| crystal | symmetry | system | method | remark | energy of substitution [eV] |
|---|---|---|---|---|---|
| IrSn | P-3m1 | Sb_Ir, 1 out of 18 | HSE06 | doubtful | 1.51 |